| Crystal | System | Functional | Mean bond length of Al (inside a domain) [Å] | Mean bond length of Lu (inside a domain) [Å] | Mean bond length of Al (at the wall) [Å] | Mean bond length of Lu (at the wall) [Å] |
|---|---|---|---|---|---|---|
| the 180° domain wall on (11-20) in wurtzite Al0.667Lu0.333N | the armchair inversion boundary, one random arrangement of 240 sites | r²SCAN+rVV10 | 1.924 | 2.176 | 1.918 | 2.202 |